Relaxed structures from a DFT study of SiH2I adsorbed on Si-terminated Mo3Si(110) precovered with 7.4 Br per nm²

They can include metastable forms and reference structures, such as a clean host or a free molecule. Learned potentials proposed many of the starting structures, and made any amorphous part.

A slab (Br10H2IMo48Si25), relaxed in rev-vdW-DF2 with the first 32 atoms held:
86
Lattice="11.9807 0 0 -3.9936 11.2955 0 0 0 25" pbc="T T F"
Si 5.99 0 6
Si 9.984 1.412 6
Si 1.997 2.824 6
Si 5.99 4.236 6
Si -1.997 5.648 6
Si 1.997 7.06 6
Si 5.99 8.472 6
Si -1.997 9.884 6
Mo 0.499 0.706 6.865
Mo 3.494 0.706 6.865
Mo -0.499 3.53 6.865
Mo 8.486 3.53 6.865
Mo 4.493 6.354 6.865
Mo 7.488 6.354 6.865
Mo 0.499 9.178 6.865
Mo 3.494 9.178 6.865
Mo 7.987 0.706 7.729
Mo 5.99 2.118 7.729
Mo 3.994 3.53 7.729
Mo 1.997 4.942 7.729
Mo 0 6.354 7.729
Mo -1.997 7.766 7.729
Mo 7.987 9.178 7.729
Mo 5.99 10.589 7.729
Mo 1.498 2.118 8.594
Mo 10.483 2.118 8.594
Mo 6.489 4.942 8.594
Mo 9.485 4.942 8.594
Mo 2.496 7.766 8.594
Mo 5.491 7.766 8.594
Mo -1.498 10.589 8.594
Mo 1.498 10.589 8.594
Si 4.002 1.423 9.431
Si 7.984 2.818 9.423
Si -0.016 4.252 9.412
Si 8.004 7.038 9.426
Si -0.007 8.458 9.424
Si 4.001 9.903 9.429
Si 3.983 5.645 9.452
Si 7.979 11.285 9.458
Mo 6.525 0.76 10.33
Mo 5.441 3.473 10.322
Mo 2.533 3.59 10.33
Mo 1.427 6.278 10.339
Mo -2.548 9.096 10.326
Mo 6.527 9.226 10.334
Mo 9.451 0.643 10.357
Mo -1.423 6.454 10.402
Mo 1.999 0.735 11.101
Mo 0.027 2.14 11.133
Mo 9.984 3.534 11.102
Mo 7.961 4.915 11.124
Mo 4.025 7.773 11.095
Mo 1.999 9.173 11.104
Mo -0.005 10.591 11.107
Mo 5.987 6.345 11.151
Mo 8.327 7.604 12.027
Mo 4.376 2.014 12.058
Mo 7.539 2.229 12.079
Mo 0.365 4.725 12.074
Mo 3.584 5.008 12.064
Mo 4.399 10.398 12.065
Mo 7.538 10.678 12.088
Mo -0.295 8.061 12.207
Si 5.982 -0.001 12.746
Si 10.048 1.354 12.737
Si 9.95 5.613 12.71
Si 2.037 7.075 12.654
Si -1.993 9.927 12.66
Si 5.931 4.189 12.845
Si 2.027 2.822 12.859
Si 5.998 8.48 12.86
H 7.395 2.143 13.963
Br 4.638 0.985 14.528
Si 8.915 2.393 14.466
Br 3.002 6.137 14.548
Br 8.763 6.746 14.489
Br 3.388 10.228 14.506
Br -0.33 4.829 14.557
Br -3.227 10.454 14.576
H 9.019 3.855 14.669
Br -0.085 8.348 14.727
Br 1.819 2.494 15.142
Br 6.06 4.439 15.141
Br 5.869 8.214 15.154
I 8.994 1.43 16.721

A slab (Br10H2IMo48Si25), relaxed in rev-vdW-DF2 with the first 32 atoms held:
86
Lattice="11.9807 0 0 -3.9936 11.2955 0 0 0 25" pbc="T T F"
Si 5.99 0 6
Si 9.984 1.412 6
Si 1.997 2.824 6
Si 5.99 4.236 6
Si -1.997 5.648 6
Si 1.997 7.06 6
Si 5.99 8.472 6
Si -1.997 9.884 6
Mo 0.499 0.706 6.865
Mo 3.494 0.706 6.865
Mo -0.499 3.53 6.865
Mo 8.486 3.53 6.865
Mo 4.493 6.354 6.865
Mo 7.488 6.354 6.865
Mo 0.499 9.178 6.865
Mo 3.494 9.178 6.865
Mo 7.987 0.706 7.729
Mo 5.99 2.118 7.729
Mo 3.994 3.53 7.729
Mo 1.997 4.942 7.729
Mo 0 6.354 7.729
Mo -1.997 7.766 7.729
Mo 7.987 9.178 7.729
Mo 5.99 10.589 7.729
Mo 1.498 2.118 8.594
Mo 10.483 2.118 8.594
Mo 6.489 4.942 8.594
Mo 9.485 4.942 8.594
Mo 2.496 7.766 8.594
Mo 5.491 7.766 8.594
Mo -1.498 10.589 8.594
Mo 1.498 10.589 8.594
Si 4.002 1.424 9.414
Si 7.975 2.823 9.428
Si 0 4.247 9.45
Si 3.995 5.631 9.43
Si 7.997 7.074 9.423
Si -0.014 8.491 9.423
Si -3.971 11.291 9.424
Si 4.006 9.889 9.453
Mo 9.45 0.651 10.331
Mo 6.552 0.76 10.311
Mo 2.528 3.601 10.322
Mo 1.457 6.301 10.328
Mo -1.448 6.442 10.329
Mo 6.554 9.255 10.328
Mo 5.449 3.467 10.368
Mo -2.564 9.085 10.409
Mo 2.01 0.734 11.128
Mo 9.986 3.502 11.097
Mo 7.993 4.945 11.103
Mo 5.991 6.361 11.104
Mo 3.965 7.755 11.098
Mo 0.021 10.61 11.125
Mo 0.005 2.124 11.152
Mo 2.001 9.179 11.153
Mo 7.618 2.219 12.045
Mo -0.332 7.939 12.036
Mo 7.592 10.805 12.04
Mo 4.36 1.91 12.087
Mo 0.456 4.845 12.061
Mo 3.548 5.095 12.051
Mo 4.415 10.515 12.074
Mo 8.286 7.489 12.194
Si 9.972 5.609 12.649
Si 5.954 8.451 12.648
Si 5.998 4.254 12.743
Si -1.975 9.924 12.731
Si 6.062 0.065 12.798
Si 2.039 2.893 12.835
Si 9.961 1.406 12.858
Si 1.992 7.028 12.855
Br 7.393 3.283 14.494
Br 4.597 5.245 14.5
Br -0.704 8.762 14.498
Br -3.513 10.731 14.505
Si 4.191 1.505 14.604
Br -0.839 5.088 14.567
Br 5.042 9.405 14.565
Br 8.093 7.222 14.716
H 3.206 0.468 15.016
Br 1.655 2.864 15.142
Br 10.127 1.65 15.153
Br 2.153 7.281 15.152
I 2.124 11.098 15.491
H 4.528 2.479 15.674

A slab (Br10H2IMo48Si25), relaxed in rev-vdW-DF2 with the first 32 atoms held:
86
Lattice="11.9807 0 0 -3.9936 11.2955 0 0 0 25" pbc="T T F"
Si 5.99 0 6
Si 9.984 1.412 6
Si 1.997 2.824 6
Si 5.99 4.236 6
Si -1.997 5.648 6
Si 1.997 7.06 6
Si 5.99 8.472 6
Si -1.997 9.884 6
Mo 0.499 0.706 6.865
Mo 3.494 0.706 6.865
Mo -0.499 3.53 6.865
Mo 8.486 3.53 6.865
Mo 4.493 6.354 6.865
Mo 7.488 6.354 6.865
Mo 0.499 9.178 6.865
Mo 3.494 9.178 6.865
Mo 7.987 0.706 7.729
Mo 5.99 2.118 7.729
Mo 3.994 3.53 7.729
Mo 1.997 4.942 7.729
Mo 0 6.354 7.729
Mo -1.997 7.766 7.729
Mo 7.987 9.178 7.729
Mo 5.99 10.589 7.729
Mo 1.498 2.118 8.594
Mo 10.483 2.118 8.594
Mo 6.489 4.942 8.594
Mo 9.485 4.942 8.594
Mo 2.496 7.766 8.594
Mo 5.491 7.766 8.594
Mo -1.498 10.589 8.594
Mo 1.498 10.589 8.594
Si 3.988 1.422 9.406
Si 7.991 2.822 9.44
Si 0.017 4.231 9.448
Si 3.991 5.639 9.411
Si 7.974 7.076 9.407
Si -0.006 8.472 9.448
Si 7.975 11.291 9.414
Si 4.012 9.889 9.452
Mo 6.554 0.758 10.313
Mo 5.427 3.446 10.334
Mo 2.56 3.623 10.342
Mo 1.46 6.305 10.335
Mo -1.44 6.395 10.319
Mo -2.558 9.093 10.329
Mo 9.43 0.635 10.386
Mo 6.536 9.279 10.367
Mo 1.991 0.696 11.107
Mo -0.025 2.101 11.117
Mo 9.992 3.541 11.14
Mo 8.015 4.949 11.092
Mo 5.982 6.332 11.068
Mo 3.971 7.755 11.145
Mo 0.025 10.605 11.105
Mo 2.005 9.195 11.161
Mo 7.575 2.209 12.044
Mo 8.387 7.52 12.008
Mo -0.405 7.843 12.038
Mo 4.321 1.907 12.094
Mo 0.418 4.861 12.072
Mo 3.661 5.181 12.121
Mo 7.658 10.826 12.128
Mo 4.369 10.395 12.202
Si -1.981 9.882 12.65
Si 2.02 2.81 12.66
Si 6.006 4.25 12.658
Si 5.969 8.414 12.67
Si 6.015 0.074 12.791
Si 9.969 1.484 12.839
Si -1.941 5.669 12.853
Si 1.939 7.069 12.858
Br 7.097 3.332 14.505
Br 7.224 7.489 14.456
Br -0.984 8.905 14.508
Si 3.924 1.56 14.604
Br 0.99 3.738 14.552
Br 4.22 5.263 14.609
Br 8.099 10.804 14.623
Br 4.627 9.942 14.688
H 2.733 0.714 14.944
Br 9.975 1.902 15.094
Br 1.955 7.5 15.121
Br 9.932 5.504 15.152
H 3.981 2.652 15.619
I 1.749 11.288 15.579

A slab (Br10H2IMo48Si25), relaxed in rev-vdW-DF2 with the first 32 atoms held:
86
Lattice="11.9807 0 0 -3.9936 11.2955 0 0 0 25" pbc="T T F"
Si 5.99 0 6
Si 9.984 1.412 6
Si 1.997 2.824 6
Si 5.99 4.236 6
Si -1.997 5.648 6
Si 1.997 7.06 6
Si 5.99 8.472 6
Si -1.997 9.884 6
Mo 0.499 0.706 6.865
Mo 3.494 0.706 6.865
Mo -0.499 3.53 6.865
Mo 8.486 3.53 6.865
Mo 4.493 6.354 6.865
Mo 7.488 6.354 6.865
Mo 0.499 9.178 6.865
Mo 3.494 9.178 6.865
Mo 7.987 0.706 7.729
Mo 5.99 2.118 7.729
Mo 3.994 3.53 7.729
Mo 1.997 4.942 7.729
Mo 0 6.354 7.729
Mo -1.997 7.766 7.729
Mo 7.987 9.178 7.729
Mo 5.99 10.589 7.729
Mo 1.498 2.118 8.594
Mo 10.483 2.118 8.594
Mo 6.489 4.942 8.594
Mo 9.485 4.942 8.594
Mo 2.496 7.766 8.594
Mo 5.491 7.766 8.594
Mo -1.498 10.589 8.594
Mo 1.498 10.589 8.594
Si 3.996 1.416 9.411
Si 7.995 2.815 9.414
Si 0.012 4.255 9.444
Si 3.983 5.639 9.445
Si 7.986 7.062 9.412
Si 0.002 8.465 9.409
Si 4.006 9.889 9.436
Si 7.965 11.289 9.451
Mo 6.566 0.777 10.32
Mo 5.427 3.443 10.31
Mo 2.517 3.587 10.344
Mo -1.415 6.427 10.319
Mo -2.584 9.118 10.306
Mo 9.444 0.631 10.391
Mo 1.461 6.28 10.365
Mo 6.527 9.259 10.391
Mo 0.001 10.593 11.046
Mo 1.988 0.705 11.133
Mo 9.996 3.543 11.11
Mo 7.98 4.933 11.084
Mo 5.986 6.359 11.095
Mo 4 7.767 11.149
Mo 2.003 9.167 11.124
Mo 0.021 2.136 11.154
Mo 4.355 1.945 12.017
Mo 8.35 7.618 12.005
Mo -0.335 7.938 12.014
Mo 7.562 2.316 12.09
Mo 3.544 5.045 12.074
Mo 0.382 4.779 12.202
Mo 4.339 10.401 12.166
Mo 7.654 10.752 12.239
Si -1.985 5.647 12.65
Si 1.975 11.279 12.648
Si 10.049 1.418 12.747
Si 5.975 4.231 12.654
Si -1.977 9.874 12.658
Si 2.021 7.049 12.845
Si 5.979 8.38 12.84
Si 2.012 2.8 12.863
H 7.493 2.444 13.999
Br 4.934 0.939 14.529
Si 9.022 2.466 14.529
Br 8.791 6.547 14.462
Br -0.804 9.021 14.509
H 9.329 3.912 14.558
Br 4.687 4.666 14.589
Br -0.02 4.875 14.716
Br 4.089 10.57 14.662
Br 7.713 10.79 14.751
Br 1.896 2.222 15.085
Br 2.28 7.476 15.073
Br 5.888 7.866 15.069
I 8.739 1.963 16.922

A slab (Br10H2IMo48Si25), relaxed in rev-vdW-DF2 with the first 32 atoms held:
86
Lattice="11.9807 0 0 -3.9936 11.2955 0 0 0 25" pbc="T T F"
Si 5.99 0 6
Si 9.984 1.412 6
Si 1.997 2.824 6
Si 5.99 4.236 6
Si -1.997 5.648 6
Si 1.997 7.06 6
Si 5.99 8.472 6
Si -1.997 9.884 6
Mo 0.499 0.706 6.865
Mo 3.494 0.706 6.865
Mo -0.499 3.53 6.865
Mo 8.486 3.53 6.865
Mo 4.493 6.354 6.865
Mo 7.488 6.354 6.865
Mo 0.499 9.178 6.865
Mo 3.494 9.178 6.865
Mo 7.987 0.706 7.729
Mo 5.99 2.118 7.729
Mo 3.994 3.53 7.729
Mo 1.997 4.942 7.729
Mo 0 6.354 7.729
Mo -1.997 7.766 7.729
Mo 7.987 9.178 7.729
Mo 5.99 10.589 7.729
Mo 1.498 2.118 8.594
Mo 10.483 2.118 8.594
Mo 6.489 4.942 8.594
Mo 9.485 4.942 8.594
Mo 2.496 7.766 8.594
Mo 5.491 7.766 8.594
Mo -1.498 10.589 8.594
Mo 1.498 10.589 8.594
Si 3.998 1.397 9.427
Si 7.976 2.806 9.422
Si 0 4.237 9.426
Si 8.007 7.064 9.435
Si -0.009 8.453 9.412
Si 3.976 9.894 9.415
Si 7.975 11.292 9.447
Si 3.982 5.622 9.455
Mo 9.419 0.625 10.324
Mo 5.443 3.445 10.322
Mo 1.46 6.261 10.321
Mo -2.551 9.128 10.327
Mo 6.527 9.227 10.323
Mo 6.55 0.803 10.406
Mo 2.538 3.581 10.401
Mo -1.453 6.425 10.364
Mo 1.99 0.693 11.147
Mo 0.019 2.113 11.1
Mo 9.979 3.508 11.103
Mo 7.976 4.931 11.11
Mo 5.995 6.382 11.104
Mo 3.999 7.763 11.14
Mo 1.988 9.157 11.076
Mo -0.026 10.566 11.114
Mo 4.366 1.951 12.039
Mo 0.41 4.762 12.045
Mo -0.387 7.977 12.039
Mo 4.386 10.368 12.029
Mo 3.588 5.121 12.135
Mo 8.362 7.672 12.069
Mo 7.57 10.649 12.061
Mo 7.683 2.385 12.206
Si 10.017 1.404 12.654
Si 6.001 4.266 12.651
Si 9.907 5.643 12.709
Si 1.984 6.999 12.705
Si 1.967 11.211 12.706
Si -2.047 9.859 12.848
Si 2.005 2.802 12.851
Si 6.02 8.49 12.857
Br 4.753 1.13 14.473
Br -0.778 4.628 14.472
Br 0.687 7.857 14.546
Br 3.454 10.377 14.492
Br 10.927 0.428 14.572
Br 4.772 4.813 14.59
Br 8.662 6.789 14.552
Br 7.881 2.634 14.733
Br 5.737 8.164 15.136
Br -1.903 10.2 15.124
Si 1.802 3.085 15.281
H 1.86 4.56 15.499
H 0.483 2.519 15.666
I 3.17 2.269 17.208

A slab (Br10H2IMo48Si25), relaxed in rev-vdW-DF2 with the first 32 atoms held:
86
Lattice="11.9807 0 0 -3.9936 11.2955 0 0 0 25" pbc="T T F"
Si 5.99 0 6
Si 9.984 1.412 6
Si 1.997 2.824 6
Si 5.99 4.236 6
Si -1.997 5.648 6
Si 1.997 7.06 6
Si 5.99 8.472 6
Si -1.997 9.884 6
Mo 0.499 0.706 6.865
Mo 3.494 0.706 6.865
Mo -0.499 3.53 6.865
Mo 8.486 3.53 6.865
Mo 4.493 6.354 6.865
Mo 7.488 6.354 6.865
Mo 0.499 9.178 6.865
Mo 3.494 9.178 6.865
Mo 7.987 0.706 7.729
Mo 5.99 2.118 7.729
Mo 3.994 3.53 7.729
Mo 1.997 4.942 7.729
Mo 0 6.354 7.729
Mo -1.997 7.766 7.729
Mo 7.987 9.178 7.729
Mo 5.99 10.589 7.729
Mo 1.498 2.118 8.594
Mo 10.483 2.118 8.594
Mo 6.489 4.942 8.594
Mo 9.485 4.942 8.594
Mo 2.496 7.766 8.594
Mo 5.491 7.766 8.594
Mo -1.498 10.589 8.594
Mo 1.498 10.589 8.594
Si 3.997 1.415 9.408
Si 0.005 4.256 9.441
Si 3.99 5.649 9.408
Si 7.992 7.058 9.409
Si -0.011 8.45 9.439
Si 7.986 11.288 9.408
Si 7.979 2.804 9.458
Si 3.995 9.905 9.452
Mo 9.444 0.658 10.342
Mo 5.46 3.422 10.309
Mo 2.543 3.643 10.328
Mo -2.545 9.061 10.334
Mo 6.517 9.281 10.311
Mo 6.538 0.766 10.367
Mo 1.44 6.292 10.39
Mo -1.444 6.409 10.397
Mo 1.997 0.703 11.032
Mo -0.005 2.126 11.106
Mo 9.978 3.522 11.143
Mo 7.984 4.927 11.121
Mo 5.99 6.358 11.062
Mo 3.994 7.776 11.111
Mo 1.996 9.17 11.13
Mo 0.008 10.582 11.108
Mo 4.411 1.928 12.016
Mo 3.649 5.155 12.022
Mo 8.312 7.548 12.028
Mo 7.58 10.763 12.012
Mo 7.565 2.2 12.233
Mo 0.392 4.773 12.187
Mo -0.389 7.936 12.19
Mo 4.413 10.525 12.207
Si 1.966 2.792 12.623
Si -1.958 9.917 12.625
Si 6.023 4.178 12.663
Si 5.925 8.57 12.695
Si 10.047 1.425 12.831
Si 9.892 5.567 12.837
Si 2.085 7.135 12.831
Si 1.959 11.221 12.851
Br 3.143 2.078 14.478
Br 4.837 5.004 14.515
Br 7.134 7.687 14.515
Br -3.142 10.611 14.482
Br 0.744 4.798 14.67
Br -0.713 7.928 14.672
Si 4.492 10.786 14.742
Br 10.947 1.996 14.896
Br 1.067 10.753 14.937
Br 9.295 5.167 15.017
Br 2.717 7.567 14.996
I 7.506 1.992 15.085
H 5.797 10.879 15.466
H 3.585 10.094 15.696

A slab (Br10Mo48Si24), relaxed in rev-vdW-DF2 with the first 32 atoms held:
82
Lattice="11.9807 0 0 -3.9936 11.2955 0 0 0 25" pbc="T T F"
Si 5.99 0 6
Si 9.984 1.412 6
Si 1.997 2.824 6
Si 5.99 4.236 6
Si -1.997 5.648 6
Si 1.997 7.06 6
Si 5.99 8.472 6
Si -1.997 9.884 6
Mo 0.499 0.706 6.865
Mo 3.494 0.706 6.865
Mo -0.499 3.53 6.865
Mo 8.486 3.53 6.865
Mo 4.493 6.354 6.865
Mo 7.488 6.354 6.865
Mo 0.499 9.178 6.865
Mo 3.494 9.178 6.865
Mo 7.987 0.706 7.729
Mo 5.99 2.118 7.729
Mo 3.994 3.53 7.729
Mo 1.997 4.942 7.729
Mo 0 6.354 7.729
Mo -1.997 7.766 7.729
Mo 7.987 9.178 7.729
Mo 5.99 10.589 7.729
Mo 1.498 2.118 8.594
Mo 10.483 2.118 8.594
Mo 6.489 4.942 8.594
Mo 9.485 4.942 8.594
Mo 2.496 7.766 8.594
Mo 5.491 7.766 8.594
Mo -1.498 10.589 8.594
Mo 1.498 10.589 8.594
Si 4.01 1.406 9.422
Si 7.983 2.813 9.41
Si -0.016 4.249 9.42
Si 7.997 7.055 9.412
Si -0.004 8.453 9.428
Si 3.986 9.892 9.431
Si 3.981 5.648 9.466
Si 7.975 11.281 9.454
Mo 9.421 0.613 10.324
Mo 5.422 3.469 10.307
Mo 2.543 3.589 10.337
Mo 1.443 6.278 10.34
Mo -2.56 9.091 10.328
Mo 6.57 0.78 10.354
Mo -1.424 6.452 10.405
Mo 6.516 9.247 10.351
Mo 1.995 0.725 11.094
Mo 0.016 2.113 11.124
Mo 9.97 3.508 11.094
Mo 7.977 4.939 11.083
Mo 5.987 6.367 11.14
Mo 4.028 7.8 11.129
Mo 2.006 9.18 11.146
Mo -0.018 10.575 11.088
Mo 4.359 1.997 12.034
Mo 0.393 4.701 12.04
Mo 8.317 7.58 12.036
Mo 7.662 2.333 12.071
Mo 3.584 5.008 12.125
Mo 7.525 10.705 12.107
Mo -0.307 8.031 12.21
Mo 4.366 10.452 12.213
Si 9.969 1.351 12.675
Si 5.921 4.217 12.703
Si 9.961 5.585 12.722
Si 2.035 7.064 12.666
Si -1.996 9.912 12.652
Si 1.971 11.276 12.666
Si 2.031 2.811 12.852
Si 5.981 8.466 12.868
Br 4.745 0.783 14.487
Br -0.572 4.625 14.505
Br 8.692 6.715 14.484
Br 7.206 3.312 14.564
Br 2.875 6.041 14.589
Br -3.242 10.409 14.579
Br -0.132 8.229 14.737
Br 4.102 10.813 14.747
Br 1.87 2.467 15.138
Br 5.774 7.944 15.108
